Calculated properties

| crystal | system | functional | remark | infrared intensity (per cell, field normal to the surface) [km/mol] |
|---|---|---|---|---|
| SiO2(101) (α-cristobalite, 4.9 single silanols/nm²) | band of the bend of CH bonded to two C and O (mixed with the umbrella of CH3 bonded to C; 2 modes per cell) at the reacting site after the step O-SiMe3* + AlMe2(OiPr) → O-AlMe(OiPr)* + SiMe4 (earlier: SiMe3(NMe2) binds at O-H and loses NMe2 as HNMe2), 1.6 nm² cell | rev-vdW-DF2 | not checked against measurements; the product may have lower forms | 9.1 |
| clean Si(001)-(2×1) surface | band of the antisymmetric Si-H stretch of SiH2 bonded to Cl and Ge (one mode per cell) at the reacting site after the step SiH3Cl(g) → SiH2Cl* + H* (at neighbouring atoms of two dimers in one row (bare Si and bare Ge)), 2.4 nm² cell | DFT-PBEsol | not checked against measurements; the product may have lower forms | 0.0 |